DFT results

[r2SCAN+U] LuVO3 perovskite: density = 8.31 g/cc, E_hull (compound itself excluded from the hull) = -21 meV per atom